Simulation summary

crystal, case, method, remark, energy of the transition state relative to the neutral passivated site alone and a hole at the valence edge of Si0.5Ge0.5 [eV], energy of the final state relative to the neutral passivated site alone and a hole at the valence edge of Si0.5Ge0.5 [eV]
SiO2/Si0.5Ge0.5(001) strained to Si, "Si dangling bond (backed by two Si and one Ge, a model of the Pb1 centre) near the interface, 1.0 Å into the Si0.5Ge0.5 from interface 1, total charge +1, reaction: Si-H → bare Si + H in a nearby bond", DFT-r2SCAN, one path at one site in one model; the same calculation in HSE06 missed its lab check, 2.81, 2.22